Compound  Symmetry  Functional  Remark  Result
Ti<sub>4</sub>FeS<sub>8</sub>  #216  DFT-r2SCAN  -  magnetization M 0.2 Bohr magnetons per atom
AgBeP  #129  PET-OMat-S (machine-learned potential)  -  lowest optical phonon frequency at Γ (imaginary shown as negative) -39.80 cm^-1
Ta3VS10  Pm  vdW-DF-C09  -  calculated minimum direct band gap 0.732 eV
SbGaN<sub>2</sub>  #156  DFT-PBE  doubtful: the gap is so narrow that the bands may be inverted  CBM effective mass 0.80 m₀